Computed values

Task: estimate the PBE0-D3(BJ)/SMD//B3LYP-D4 result for Si-Si bond oxidation by peracetic acid in water (Si cluster model SiH2(OH)-SiH(SiH3)2) (extra explicit H2O: 3, etchant: 1 mol/L, reaction type: multistep oxidation) (remark: this method missed its lab check; in ωB97M-V/SMD it lies below a neighboring minimum, so is no barrier from that side).
Answer: relative Gibbs energy of TS1 (Si-O bond forming and H transfer, 25 °C, separated reactants taken as zero) 66.6 kJ/mol and Gibbs free energy of the second transition state (H transfer) relative to the separated reactants at 25 °C 66.6 kJ/mol

Q: What does ωB97M-V/SMD//B3LYP-D4 give for the aqueous-phase oxidation of SiH2(OH)-Ge(GeH3)3 (a model cluster for SiGe) with H2O2 at the Si-Ge bond (extra explicit H2O: 3, etchant: 1 mol/L, reaction type: multistep oxidation) (remark: this method missed its lab check; in ωB97M-V/SMD it lies below a neighboring minimum, so is no barrier from that side)?
A: The Gibbs free energy of the first transition state (Si-O bond formation and 2 H transfers) relative to the separated reactants at 25 °C is 75.2 kJ/mol and the Gibbs free energy change from the isolated reactants to the second transition state (involving 2 H transfers) at 25 °C is 72.9 kJ/mol.

Task: estimate the r2SCAN-D4/SMD//B3LYP-D4 result for the aqueous cleavage of the B-O bond of BF2-OSi(OH)3 (a cluster model of borosilicate glass) by F⁻ (3 further explicit waters, etchant at 1 mol/L, associative path) (remark: this method missed its lab check; no saddle was found, so a constrained structure stands in for it; in ωB97M-V/SMD it lies below a neighboring minimum, so is no barrier from that side).
Answer: activation free energy from the separated reactants to the first transition state (B–O bond formation) at 25 °C 1.2 kJ/mol

Q: What does PBE0-D3(BJ)/SMD//B3LYP-D4 give for the cleavage of the Ge–Ge bond in the Ge cluster model Ge(GeH3)3-GeH3 by aqueous HF2⁻ (direct mechanism with no adduct intermediate, 3 additional explicit waters, etchant concentration 1 mol/L) (remark: this method missed its lab check; no saddle was found, so a constrained structure stands in for it)?
A: The G_rel of the first TS (Ge-F forming, Ge-Ge breaking) at 25 °C, referenced to the free reactants is 176.1 kJ/mol.